Simulation summary

At the DFT-r2SCAN level, MnCu4Au [Cmmm] shows a volume of 13.1 Å³/atom. At the DFT-r2SCAN level, Ca2Au3GaGe4 [P-4m2] shows an electrons per atom (filled shells, Au 5d) of 9.6, a band centre from the Fermi level (filled shells, Au 5d) of -5.41 eV, an electrons per atom (filled shells, Ga 4s) of 1.2, a band centre from the Fermi level (filled shells, Ga 4s) of -6.92 eV, an electrons per atom (filled shells, Ga 4p) of 2.2 and a band centre from the Fermi level (filled shells, Ga 4p) of -4.71 eV. According to DFT-r2SCAN, Ti$_2$NbZn$_3$ [P4/mmm] has a wavelength (dip in reflectance) of 550 nm and a reflectance (dip in reflectance) of 50 %. At the DFT-r2SCAN level, AgAuZn$_5$ [Imma] shows an interband ε2 (0.5 eV) of 49, an interband ε2 (0.75 eV) of 36, an interband ε2 (1 eV) of 29, an interband ε2 (1.25 eV) of 24, an interband ε2 (1.5 eV) of 27 and an interband ε2 (2 eV) of 27. At the r2SCAN + spin-orbit coupling level, C21H14N2O2 [P-1] shows a valence spin splitting of 0.00 meV, a valence spin splitting coefficient α of 0.00 eV Å, a conduction spin splitting of 0.00 meV and a conduction spin splitting coefficient α of 0.00 eV Å. According to DFT-r2SCAN, MnPd$_8$Au$_2$ [C2/m] has an electrons per atom (filled shells, Mn 3d) of 5.4, a band centre from the Fermi level (filled shells, Mn 3d) of -2.76 eV, an electrons per atom (filled shells, Pd 4d) of 9.3, a band centre from the Fermi level (filled shells, Pd 4d) of -2.40 eV, an electrons per atom (filled shells, Au 5d) of 9.7 and a band centre from the Fermi level (filled shells, Au 5d) of -4.03 eV. According to DFT-r2SCAN, Cr$_2$MnRu [Pmmm] has a mean Bader basin volume (Cr) of 12.0 Å³, a mean Bader basin volume (Mn) of 11.6 Å³ and a mean Bader basin volume (Ru) of 18.3 Å³. According to DFT-r2SCAN, YSc2MgPt2 [P-3m1] has a mean Bader charge (Y) of 1.62 e, a mean Bader charge (Sc) of 1.49 e, a mean Bader charge (Mg) of 1.39 e and a mean Bader charge (Pt) of -3.00 e. At the r2SCAN+rVV10 level, Rb2YbI4 [I4/mmm] shows a nearest neighbours (Yb–I) of 3.01 Å and a nearest neighbours (Rb–I) of 3.56 Å. At the DFT-r2SCAN level, Au$_2$ZnBi [P2$_1$/m] shows a calculated band gap of 0.00 eV. According to DFT-r2SCAN, Ti4Mn3Au [P4/mmm] has a mean Bader basin volume (Ti) of 10.5 Å³, a mean Bader basin volume (Mn) of 17.1 Å³ and a mean Bader basin volume (Au) of 22.4 Å³. At the DFT-r2SCAN level, molybdic anhydride (MoO$_3$) [P6/mmm] shows a mean Bader basin volume (Mo) of 8.5 Å³ and a mean Bader basin volume (O) of 14.5 Å³. At the r2SCAN+rVV10 level, ordered Sr$_4$As$_{2.5}$P$_{0.5}$ [I$\bar{4}$] shows a plasma frequency of 1.73 eV, a rms Fermi velocity of 1.88 ×10⁵ m/s, a resistivity times mean free path of 35.3 ×10⁻¹⁶ Ω m², a lowest plasma frequency of 1.72 eV, a highest plasma frequency of 1.73 eV and a resistivity times mean free path along best axis of 35.1 ×10⁻¹⁶ Ω m². According to DFT-r2SCAN, CdO<sub>6</sub>Ra<sub>2</sub>W [Fm-3m, cubic] has a distance to the next valence band of 0.00 eV. At the DFT-r2SCAN level, Y$_3$RhSi$_3$ [C2/m] shows a field gradient Vzz (Rh) of 4.68 ×10²¹ V/m² and a field gradient's asymmetry (Rh) of 0.50. At the DFT-HSE06 level, K$_3$YNp$_2$S$_6$ [C2/m] shows a calculated band gap of 1.56 eV.